Simulation summary

At the r2SCAN meta-GGA level, Ga1 O6 Sb1 Ti1 (space group P42nm) (T = 300 K) shows a lattice thermal conductivity of 13 W/(m K), an isotopically pure lattice thermal conductivity of 13 W/(m K), a lattice thermal conductivity in 100 nm grains of 8.1 W/(m K), a lattice thermal diffusivity of 4.7 mm²/s, an isochoric heat capacity of 2.84 MJ/(m³ K) and a heat capacity weighted anharmonic linewidth percent of frequency of 1.7.

At the r2SCAN meta-GGA level, BiZn2ScO6 (space group R3) (at 600 K) shows a lattice thermal conductivity of 1.9 W/(m K), an isotopically pure lattice thermal conductivity of 1.9 W/(m K), a lattice thermal conductivity in 100 nm grains of 1.6 W/(m K), a lattice thermal diffusivity of 0.56 mm²/s, an isochoric heat capacity of 3.34 MJ/(m³ K) and a heat capacity weighted anharmonic linewidth percent of frequency of 7.6.

At the r2SCAN meta-GGA level, Ca2NF (space group Fd-3m) (at 300 K) shows a lattice thermal conductivity of 3.8 W/(m K), an isotopically pure lattice thermal conductivity of 3.9 W/(m K), a lattice thermal conductivity in 100 nm grains of 2.7 W/(m K), a lattice thermal diffusivity of 1.6 mm²/s, an isochoric heat capacity of 2.35 MJ/(m³ K) and a heat capacity weighted anharmonic linewidth percent of frequency of 4.6.

According to r2SCAN meta-GGA, Ga-1212 (Sr2YCu2GaO7) (T = 300 K) has a lattice thermal conductivity of 3.0 W/(m K), an isotopically pure lattice thermal conductivity of 3.0 W/(m K), a lattice thermal conductivity in 100 nm grains of 2.5 W/(m K), a lattice thermal diffusivity of 1.1 mm²/s, an isochoric heat capacity of 2.64 MJ/(m³ K) and a heat capacity weighted anharmonic linewidth percent of frequency of 3.1.

At the r2SCAN meta-GGA level, Al1 Pt2 (space group Pnma) (T = 600 K) (remark: metallic, and in good metals electrons carry most of the heat; the lattice part leaves out scattering by electrons, so may be too high) shows a lattice thermal conductivity of 1.3 W/(m K), an isotopically pure lattice thermal conductivity of 1.3 W/(m K), a lattice thermal conductivity in 100 nm grains of 1.1 W/(m K), a lattice thermal diffusivity of 0.45 mm²/s, an isochoric heat capacity of 2.79 MJ/(m³ K) and a heat capacity weighted anharmonic linewidth percent of frequency of 6.0.

According to r2SCAN+U, Mg2 O8 V3 (space group C2/m) (T = 600 K) has a lattice thermal conductivity (a) of 3.0 W/(m K), a lattice thermal conductivity (b) of 3.5 W/(m K) and a lattice thermal conductivity (c) of 4.6 W/(m K).

According to r2SCAN meta-GGA, Ba3 N2 O12 Si6 (space group P-3) (T = 600 K) has a lattice thermal conductivity of 2.0 W/(m K), an isotopically pure lattice thermal conductivity of 2.0 W/(m K), a lattice thermal conductivity in 100 nm grains of 1.8 W/(m K), a lattice thermal diffusivity of 0.75 mm²/s, an isochoric heat capacity of 2.60 MJ/(m³ K) and a heat capacity weighted anharmonic linewidth percent of frequency of 3.2.

According to r2SCAN+U, Co1 F6 Sn1 (space group R-3) (T = 600 K) has a lattice thermal conductivity (a) of 2.4 W/(m K), a lattice thermal conductivity (b) of 2.4 W/(m K) and a lattice thermal conductivity (c) of 3.2 W/(m K).

According to r2SCAN+U, B2 Cr1 In1 O6 (space group R-3) (T = 300 K) has a lattice thermal conductivity (a) of 22 W/(m K), a lattice thermal conductivity (b) of 22 W/(m K) and a lattice thermal conductivity (c) of 19 W/(m K).

According to r2SCAN+rVV10, Ag1 Cd1 In1 S3 (space group Cm) (T = 300 K) has a lattice thermal conductivity (a) of 0.92 W/(m K), a lattice thermal conductivity (b) of 1.4 W/(m K) and a lattice thermal conductivity (c) of 0.90 W/(m K).

According to r2SCAN meta-GGA, Cu1 K1 Nd2 S4 (space group Cmcm) (T = 300 K) has a lattice thermal conductivity of 2.1 W/(m K), an isotopically pure lattice thermal conductivity of 2.1 W/(m K), a lattice thermal conductivity in 100 nm grains of 1.5 W/(m K), a lattice thermal diffusivity of 1.3 mm²/s, an isochoric heat capacity of 1.57 MJ/(m³ K) and a heat capacity weighted anharmonic linewidth percent of frequency of 3.1.

According to r2SCAN meta-GGA, BaCu2O2 (space group I41/amd) (at 300 K) has a lattice thermal conductivity (a) of 3.2 W/(m K), a lattice thermal conductivity (b) of 3.2 W/(m K) and a lattice thermal conductivity (c) of 2.3 W/(m K).

According to r2SCAN meta-GGA, Ag1 Ca1 P1 (space group Pnma) (T = 300 K) has a lattice thermal conductivity of 1.7 W/(m K), an isotopically pure lattice thermal conductivity of 1.7 W/(m K), a lattice thermal conductivity in 100 nm grains of 1.3 W/(m K), a lattice thermal diffusivity of 0.89 mm²/s, an isochoric heat capacity of 1.95 MJ/(m³ K) and a heat capacity weighted anharmonic linewidth percent of frequency of 2.9.

According to r2SCAN+rVV10, Ca1 Se4 Y2 (space group Imma) (T = 300 K) has a lattice thermal conductivity (a) of 5.5 W/(m K), a lattice thermal conductivity (b) of 4.0 W/(m K) and a lattice thermal conductivity (c) of 4.4 W/(m K).

At the r2SCAN meta-GGA level, Ba1 O2 Se2 Sr1 Zn2 (space group P3m1) (T = 300 K) shows a lattice thermal conductivity (a) of 4.3 W/(m K), a lattice thermal conductivity (b) of 4.3 W/(m K) and a lattice thermal conductivity (c) of 2.2 W/(m K).

According to r2SCAN meta-GGA, Al3 B1 C3 (space group P63cm) (T = 300 K) has a lattice thermal conductivity (a) of 63 W/(m K), a lattice thermal conductivity (b) of 63 W/(m K) and a lattice thermal conductivity (c) of 15 W/(m K).